Computed values

Crystal, Symmetry, Functional, Result
beta-K2SO4-type rubidium tetrachlorocobaltate, -, r2SCAN+U+rVV10, electron DOS effective mass 5.1 mₑ; conduction band effective density of states N_c at room temperature 2.9e+20 cm⁻³; energy difference from the first conduction band to the next with the same spin 0.00 eV; energy of the opposite-spin conduction band minimum above the CBM 0.07 eV; effective mass of a hole (m*_h) 9.5 mₑ; hole DOS effective mass 4.5 mₑ
Ba3CeNp2O9, "P-3m1, trigonal", r2SCAN+U, enthalpy of formation -3.4 eV per atom
Rb3RuO3, "Cmcm, orthorhombic", r2SCAN, mean Bader atomic volume of rubidium 26.6 Å³; mean Bader atomic volume of ruthenium 23.6 Å³; mean Bader atomic volume of oxygen 17.8 Å³
NbW2Mo, Immm, r2SCAN, maximum ρλ over the transport axes 10.6 ×10⁻¹⁶ Ω m²
Ca5FeO6, "C2/m, monoclinic", r2SCAN+U, mean combined spin moment of each Fe atom and the polarization it induces 4 μ_B
CaPt2AlSi, I-4m2, r2SCAN, real permittivity ε′ at 633 nm -16; dielectric loss factor ε″ at 633 nm wavelength 15
Cs2MgVCl6, "P-3m1, trigonal", r2SCAN+U+rVV10, principal component of the electric field gradient at the chlorine site -5.37 ×10²¹ V/m²; Cl quadrupolar asymmetry parameter η_Q 0.56; modulus of the chlorine nuclear quadrupole coupling e²Qq/h 10.6 MHz; maximum chlorine nuclear quadrupole resonance (NQR) frequency 5.58 MHz
C11H13NO3S, "P-1, triclinic", r2SCAN+rVV10, hole effective mass m_h* at 13° from [010] 37 mₑ
VCrB2, "Amm2, orthorhombic", r2SCAN, unscreened Drude plasma energy 4.99 eV; lowest of the three principal unscreened plasma energies 4.25 eV; plasmonic quality factor −ε_1/ε_2 at 633 nm 0.01; fraction of incident sunlight absorbed by an opaque specimen 42 %; visible light transmission (VLT) through a 10 nm film 25 %; width of the hyperbolic frequency range 0.00 eV
C12H12BiBr3N2, "P-1, triclinic", r2SCAN+rVV10, electron band mass 1.90 mₑ
Ca2SnS3, "Immm, orthorhombic", r2SCAN shifted to the HSE06 gap, refractive index n (λ → ∞) 2.79; optical permittivity ε_opt 7.79; real refractive index (589 nm) 4.11; long-wavelength refractive-index anisotropy 0.605; 589 nm birefringence 3.082; energy at which direct absorption first reaches 1 per micrometre 1.98 eV
Ba2Tb2Cu2Ti2O11, "P4/mmm, tetragonal", r2SCAN+U, average Ba Bader charge 1.58 e; average Tb Bader charge 2.23 e; average Cu Bader charge 1.10 e; average Ti Bader charge 2.37 e; average O Bader charge -1.32 e